PtMo3Te5Se3 (Pm, #6) by rVV10 (remark: doubtful: the cell and its end members may not have kept one structure) -> energy of mixing from PtMo3Te8 and PtMo3Se8 in the Pmm2 structure 3.736 meV/atom
PtMo3Te2Se6 (Pm) by rVV10 (remark: doubtful: the cell and its end members may not have kept one structure) -> energy of mixing from PtMo3Te8 and PtMo3Se8 in the Pmm2 structure -13.72 meV/atom